Calculated properties

Sc₂Zr₃S₇ in C2/m, wavelength: 633, thickness: 200 by DFT-PBEsol -> yellowness (b*) 0.00, metric chroma (C*) 8, α_sol (flat surface) 56 %, T_vis (daylight, 200 nm thick film) 0.0 %, width of the photon-energy interval showing hyperbolic behaviour 0.67 eV, reflectance difference between polarizations at 633 nm 24 points
PtGaAl in F-43m, wavelength: 633, thickness: 10 by DFT (r2SCAN) -> yellowness (b*) 27, metric chroma (C*) 28, α_sol (flat surface) 19 %, T_vis (daylight, 10 nm thick film) 54 %, width of the photon-energy interval showing hyperbolic behaviour 0.00 eV, reflectance difference between polarizations at 633 nm 0 points
LuSe2S in Cmcm, wavelength: 633, thickness: 10 by DFT (r2SCAN) -> yellowness (b*) 13, metric chroma (C*) 15, α_sol (flat surface) 34 %, T_vis (10 nm film) 75 %, width of the photon-energy interval showing hyperbolic behaviour 2.69 eV
Ca4Ga3Si5 in Pmm2, wavelength: 555, thickness: 10 by DFT-PBEsol -> yellowness (b*) -3, metric chroma (C*) 5, α_sol (flat surface) 48 %, T_vis (daylight, 10 nm thick film) 28 %, width of the photon-energy interval showing hyperbolic behaviour 0.00 eV, reflectance difference between polarizations at 555 nm 18 points
BaPt₂Al₂ in I4/mmm, wavelength: 633, thickness: 10 by DFT-PBEsol -> yellowness (b*) 19, metric chroma (C*) 19, α_sol (flat surface) 33 %, T_vis (daylight, 10 nm thick film) 38 %, width of the photon-energy interval showing hyperbolic behaviour 0.00 eV, reflectance difference between polarizations at 633 nm 13 points
ZrSBr in Pmmn, wavelength: 633, thickness: 10 by DFT-PBE -> yellowness (b*) -10, metric chroma (C*) 17, α_sol (flat surface) 61 %, T_vis (10 nm film) 80 %, width of the photon-energy interval showing hyperbolic behaviour 1.71 eV
CaScPt₂ in Fm-3m, wavelength: 633, thickness: 10 by DFT-PBEsol -> yellowness (b*) 17, metric chroma (C*) 17, α_sol (flat surface) 34 %, T_vis (daylight, 10 nm thick film) 42 %, width of the photon-energy interval showing hyperbolic behaviour 0.00 eV, reflectance difference between polarizations at 633 nm 0 points
Ti2CSb in P63/mmc, wavelength: 800, thickness: 10 by DFT-PBEsol -> yellowness (b*) 10, metric chroma (C*) 11, α_sol (flat surface) 42 %, T_vis (daylight, 10 nm thick film) 30 %, width of the photon-energy interval showing hyperbolic behaviour 0.00 eV, reflectance difference between polarizations at 800 nm 3 points